DFT results

With GGA-PBEsol, we obtain for Sn₂Mg₄STe₅ (No. 156) a formation energy from the elements of -0.7 eV/atom. With r²SCAN, we obtain for GaAuSc (No. 189) a formation energy from the elements of -0.8 eV/atom. Calculations on Cd₂B₂SiO₇ (No. 113) with GGA-PBEsol yield a formation energy from the elements of -2.2 eV/atom. With HSE06, we obtain for RbKHgSb (F-43m) (remark: doubtful: it includes the strain energy of another functional's geometry) a formation energy from the elements of -0.2 eV/atom. Calculations on InNaAsH (No. 186) with GGA-PBEsol yield a formation energy from the elements of -0.2 eV/atom. Calculations on NiPdZr₄ (No. 97) with HSE06 yield a formation energy from the elements of -0.4 eV/atom. Calculations on CaGeSe2 (Fd-3m) with PET-OMat-S (machine-learned potential) yield a formation energy from the elements of -1.1 eV/atom. Calculations on Pt₃LuGe (No. 99) with r²SCAN yield a formation energy from the elements of -1.0 eV/atom. With GGA-PBEsol, we obtain for Os₂LuGe₂ (No. 139) a formation energy from the elements of -0.3 eV/atom. With PET-OMat-S (machine-learned potential), we obtain for Y₃ScGeBiS₂ (No. 6) a formation energy from the elements of -1.4 eV/atom. With MACE-MPA-0 (machine-learned potential), we obtain for PtRu₉ (No. 187) a formation energy from the elements of 0.0 eV/atom. With r²SCAN, we obtain for GaZnLa (No. 46) a formation energy from the elements of -0.6 eV/atom. Calculations on Ti6N6TeS2 (P-31m) with PET-MAD-S 1.6 (machine-learned potential) yield a formation energy from the elements of -1.5 eV/atom. With optB88-vdW, we obtain for Bi₂La₂O₄I₃Br (No. 107) a formation energy from the elements of -2.3 eV/atom. With LDA+SOC, we obtain for UCu5 (F-43m) a formation energy from the elements of 0.1 eV/atom. Calculations on Pb₂Sn₄S₃Te₃ (No. 6) with r²SCAN (remark: doubtful: it includes the strain energy of another functional's geometry) yield a formation energy from the elements of -0.4 eV/atom.